First-principles data

HISS predicts that the (100) surface of Cd5Se2Te3 in Imm2 (9.0 Å film) has a theoretical lowest direct bandgap of 2.483 eV.
SG4 predicts that Zn2CdTe3 (100) in Cmc21, orthorhombic (13.1 Å slab) has a theoretical lowest direct bandgap of 1.632 eV.
HSE06+D3(BJ) predicts that a sheet of Re2SSeTe2 in P-1, triclinic (1 ML) has a theoretical lowest direct bandgap of 1.688 eV and a mh* (harmonic average over directions) of 2.486 m_0.
HSE gives the (11-20) surface of K2AgAuTe2 in P-6m2 (4.7 Å film) a theoretical lowest direct bandgap of 2.461 eV.
LDA gives the (010) surface of In2SnTeO8 in Cmmm (10.5 Å film) a theoretical lowest direct bandgap of 0.975 eV.
HSE predicts that the (110) surface of LaCuO3 in Pbcm (7.6 Å film) has a theoretical lowest direct bandgap of 2.129 eV.
HISS predicts that Ga4SiO8 (001) in C2/m, monoclinic (15.1 Å slab) has a theoretical lowest direct bandgap of 3.900 eV.
TASK gives In3P2As (100) in Pmn21, orthorhombic (6.3 Å slab) a theoretical lowest direct bandgap of 1.771 eV.
LDA gives In2AlAs2Sb (010) in Cm, monoclinic (4.3 Å slab) a theoretical lowest direct bandgap of 1.516 eV.
HSE gives the (100) surface of K2CuNbSe4 in Fddd (5.7 Å film) a theoretical lowest direct bandgap of 1.278 eV.
r2SCAN-L predicts that trimagnesium dibismuthide (0001) in R-3c, rhombohedral (11.5 Å slab) has a theoretical lowest direct bandgap of 0.770 eV.
HSE gives a sheet of thallium monobromide in Cmcm, orthorhombic (1 ML) a theoretical lowest direct bandgap of 3.857 eV. As measured, bulk TlBr (CsCl structure, Pm-3m) has a smallest direct gap of 3.02 eV (4.2 K, X6+ to X6-).
HISS predicts that the (100) surface of Ga5As4Sb in I-4m2 (6.1 Å film) has a theoretical lowest direct bandgap of 1.259 eV.
HSE gives monoclinic Sr2ScSbO6 (010) (11.4 Å slab) a theoretical lowest direct bandgap of 3.983 eV.
r²SCAN predicts that HgIn2PbCl4 (010) in C2/m, monoclinic (6.5 Å slab) has a theoretical lowest direct bandgap of 1.877 eV.
HISS gives orthorhombic perovskite scandium orthoaluminate a theoretical lowest direct bandgap of 7.743 eV.